formula, space group, system, functional, remark, result
monoclinic TaNb3Ni2Si4, "Cm, no. 8", -, r2SCAN, -, enthalpy of formation -0.75 eV/atom
tetragonal Ti4SnTe8, "I-4m2, no. 119", "neutral Vac_Te (3-fold site), 26-site supercell, all Δμ = 0 relative to the elemental phases", HSE06, doubtful: it includes the strain energy of another functional's geometry, E_f 2.79 eV